Computed values

Crystal & Symmetry & Case & observed & Theory & Result \\
\hline
chalcopyrite silver gallium ditelluride & - & Y substitutional on Ag, substitution level 1/8 & undoped AgGaTe2 (chalcopyrite, I-42d): band gap = 1.32 eV (direct) & r2SCAN meta-GGA & computed largest E$_g$ near the Fermi energy 0.684 eV; computed highest occupied to lowest unoccupied eigenvalue gap 0.000 eV \\
Cd$_4$MnS$_4$Se & I$\bar{4}$ & - & - & DD-r2SCANH & computed largest E$_g$ near the Fermi energy 2.057 eV; computed highest occupied to lowest unoccupied eigenvalue gap 2.057 eV; max. atomic spin moment m$_s$ 4.460 μB \\